At the DD-PBE0 on HSE06 geometries level, a F–F defect pair (FO–FO) in monoclinic hafnium(IV) oxide (charge -1, spin 1/2, on the O site with 3 Hf at a mean 2.08 Å and the O site with 3 Hf at a mean 2.08 Å, about C1 symmetry, nucleus: Hf with 6 O at 2.03 to 2.34 Å, 3.08 Å from the atom with the most spin) shows a net spin on the atom (in its Voronoi cell) of 0.169 electrons.
According to PBEsol on HSE06 geometries, a H–Cl defect pair (H(i)–Cl(C)) in 4H-carborundum (4H polytype, charge +1, spin 1/2, on the quasi-cubic site of C, about C1 symmetry, nucleus: Cl with 4 Si at 2.21 to 2.51 Å, part of the defect, 2.51 Å from the atom with the most spin) has a net spin on the atom (in its Voronoi cell) of 0.024 electrons.
At the PBEsol on HSE06 geometries level, Fe on Sn's site in rutile SnO2 in P42/mnm (charge 0, spin 2, about D2h symmetry, nucleus: Sn with 6 O at 2.04 to 2.08 Å, 3.7 Å from the atom with the most spin, mean of 4 alike) shows a net spin on the atom (in its Voronoi cell) of 0.005 electrons.
According to PBEsol on HSE06 geometries, a Fe interstitial (Fe(i)) in β-trisilicon tetranitride (charge 0, spin 1, about S6 symmetry, nucleus: Si with 4 N at 1.73 to 1.74 Å, 4.53 Å from the atom with the most spin, mean of 6 alike) has a net spin on the atom (in its Voronoi cell) of -0.002 electrons.
According to hybrid DFT (HSE06), a F–vacancy defect pair (F(i)–Va(Ge)) in diamond-cubic germanium (at the measured lattice, charge -2, spin 1/2, about C1 symmetry, nucleus: Ge with 4 Ge at 2.46 to 2.54 Å, 5.61 Å from the atom with the most spin) (remark: probably depends on the cell's size; sensitive to the k-mesh) has a net spin on the atom (in its Voronoi cell) of 0.063 electrons, a net s spin on the atom (in its PAW sphere) of 0.009 electrons, a net p spin on the atom (in its PAW sphere) of 0.027 electrons and a net d spin on the atom (in its PAW sphere) of 0.001 electrons.
At the hybrid DFT (HSE06) level, substitutional Ti (TiSi) in diamond cubic elemental silicon (charge -1, spin 1/2, about D2d symmetry, nucleus: Si with 3 Si at 2.33 to 2.34 Å and 1 Ti at 2.50 Å, 2.5 Å from the atom with the most spin, mean of 4 alike) (remark: sensitive to the k-mesh) shows a net spin on the atom (in its Voronoi cell) of 0.004 electrons, a net s spin on the atom (in its PAW sphere) of -0.004 electrons, a net p spin on the atom (in its PAW sphere) of -0.010 electrons and a net d spin on the atom (in its PAW sphere) of 0.004 electrons.
At the DD-PBE0 on HSE06 geometries level, a H–vacancy defect pair (H(i)–Va(Si)) in zincblende SiGe in F-43m (an ordered alloy, charge 0, spin 1/2, about Cs symmetry, nucleus: Si with 4 Ge at 2.40 Å, 6.05 Å from the atom with the most spin) shows a net spin on the atom (in its Voronoi cell) of 0.017 electrons.
At the PBEsol on HSE06 geometries level, a P–Ge defect pair (PSi–GeSi) in alpha-quartz silicon(IV) oxide (charge 0, spin 1/2, about C1 symmetry, nucleus: Si with 4 O at 1.60 to 1.62 Å, 3.19 Å from the atom with the most spin) (remark: this charge is never the stable one) shows a net spin on the atom (in its Voronoi cell) of 0.008 electrons.